LC-ωPBE gives Tl4Ag4S6TeSe [No. 1] (remark: doubtful: it includes the strain energy of another functional's geometry) a mixing energy relative to Ag2Tl2S3Se and Ag2Tl2S3Te in the C2 structure of 1.679 meV/atom.